Calculated properties

GaCl3 adsorbed on bare Si(100), with buckled dimers (p(2×2)), coverage 0.85 per nm², intact by r2SCAN+rVV10 (remark: partly dissociated, with a bond stretched by over 18%; at best metastable, as a reacted form is lower in r2SCAN+rVV10) => shortest bond length between an Ga atom of the adsorbate and an Si atom of the surface 2.40 Å, shortest bond length between an Cl atom of the adsorbate and an Si atom of the surface 2.26 Å, largest-magnitude change in Ga-Cl bond length on adsorption (signed) 0.492 Å